Calculated properties

## substitutional La on an Hf site near the amorphous HfO2/amorphous InGaZn4O7 interface, 0.8 Å into the amorphous HfO2 from interface 1, at a site bonded to 5 O
TASK results
remark: one site in one model; shallow levels aren't counted
stable charge state at the a-InGaZn4O7 VBM: 1 e
equilibrium charge state at EF = EC in a-InGaZn4O7: -1 e